Calculated properties

At the r²SCAN+rVV10 level, the band of the rock of CH3 bonded to Si (mixed with the antisymmetric Si-C stretch of CH3 bonded to Si; the 3rd highest in wavenumber of 3 such; 3 modes per cell) at the reacting site after the step Si-H* + SiMe3(NMe2) → Si-SiMe3* + HNMe2 on H-saturated Si(100)-2×1 (two H per dimer, one on each Si) (1.2 nm² cell) (remark: the product may have lower forms) shows a harmonic wavenumber (intensity-weighted mean) of 689 cm-1 and a harmonic wavenumber with D in place of H of 542 cm-1.
At the DFT-PBEsol level, the band of the rock of CH3 bonded to N (mixed with the antisymmetric deformation of CH3 bonded to N; the highest in wavenumber of 3 such; 2 modes per cell) at the reacting site before the step O-H* + O-Hf(C5H5)(NMe2)2* → (O)2Hf(C5H5)(NMe2)* + HNMe2 (earlier: HfCp(NMe2)3 binds at O-H and loses NMe2 as HNMe2) on amorphous SiO₂ slab bearing 4.1 OH per square nanometer of surface (1.5 nm² cell) (remark: such values missed their lab check in r2SCAN+rVV10; one small patch, and a learned potential made the glass) shows a harmonic wavenumber (intensity-weighted mean) of 1237 cm-1.